DFT results

AgP2 [P21/c] was studied in DFT-HSE06, where its computed VBM–CBM gap equals 1.23 eV.